At the HSEsol level, Sr2Be(SO4)(OH)2F2 (C2) shows a volume of 11.8 Å³ per atom.
According to r2SCAN, against HSE06's band edges, interstitial Ru in Ca3Al2Ge3O12 (Ia-3d) has a defect's donor level, below the conduction-band bottom of 1.70 eV and a defect's deepest level, from the nearer band edge of 2.61 eV.
At the r²SCAN level, the Ge3Re5(101) surface (No. 140) shows a work function of 4.71 eV.
According to r²SCAN, BeCuGeN4P (No. 82) has a volume of 9.3 Å³ per atom.
At the r²SCAN level, the Co3Mn4(3-2-12) surface (No. 148) shows an adsorption energy of O by r2SCAN of -1.21 eV, an adsorption energy of C by r2SCAN of 1.59 eV and an adsorption energy of C less that of O by r2SCAN of 2.80 eV.
At the r²SCAN level, the BaClO3V(100) surface (No. 62) shows a surface energy of 0.50 J/m².
According to r2SCAN+rVV10, KLa4Ti12Bi18 (Cmmm) has a volume of 25.9 Å³ per atom.
According to r²SCAN, As3Cu2ScZr (No. 11) has a formation energy of -0.87 eV per atom.
According to r²SCAN, Ge2Pd2Sr (No. 139) has a density of 7.44 g/cm³, an energy above competing phases of -30 meV/atom, a cohesive energy of 4.28 eV/atom and a states at Fermi level of 0.53 per eV per atom.
According to a learned potential, on slabs that it relaxed and DFT didn't, As2CaMo2 (No. 187) has a mean surface energy of the equilibrium shape, from slabs that a learned potential relaxed and DFT didn't of 1.00 J/m², a share of the equilibrium shape on its main form of face, from slabs that a learned potential relaxed and DFT didn't of 61 %, a flatness of the equilibrium shape, from slabs that a learned potential relaxed and DFT didn't of 1, an elongation of the equilibrium shape, from slabs that a learned potential relaxed and DFT didn't of 1.47 and a sphericity of the equilibrium shape, from slabs that a learned potential relaxed and DFT didn't of 0.92.
According to r²SCAN, the L1₁-ordered CuPt(01-15) surface has a work function of 5.00 eV.
According to r2SCAN+U, double perovskite IrLa2NiO6 has an energy to give off O2 of 3.54 eV per molecule and a mass that the first step gives off as O2 of 1.3 %.
According to r²SCAN, the (102) surface of BaZnIn6 (P4/mmm) has a work function of 3.88 eV.
According to r²SCAN, Ba2CuO6Ru (No. 194) has a volume of 13.3 Å³ per atom.
At the the RPA on formation and cohesion (on r2SCAN's orbitals) level, Al2CS (No. 115) shows a formation energy by the RPA of -0.77 eV per atom and a cohesive energy by the RPA of 4.84 eV per atom.
At the HSE level, Ag20Ge10OS20 (No. 2) shows a formation energy of -0.28 eV per atom.
According to rev-vdW-DF2, CI2Y2 (No. 165) has a theoretical band gap of 0.48 eV.
According to r²SCAN, the Cd2CuS4Zn(110) surface (No. 121) has a surface energy of 0.45 J/m².
At the G0W0 with spin-orbit coupling level, AlAsBeGaSbTe2Zn (No. 160) shows a theoretical band gap of 1.41 eV.
According to r²SCAN, Ti2Ru2PtTe (I4/mmm) has a volume of 19.2 Å³ per atom.
According to r²SCAN, NiPt2PbSb2 (P63/mmc) has a net magnetic moment of 0.00 μB per atom.
At the r2SCAN+rVV10 level, K2MgS4Si (No. 5) shows a volume of 26.2 Å³ per atom.
According to r²SCAN, the Ga12O30SiSn5(001) surface (No. 38) has a surface energy of 1.16 J/m².
According to r²SCAN, copper aluminium ditelluride (No. 33) has a net magnetic moment of 0.00 μB per atom.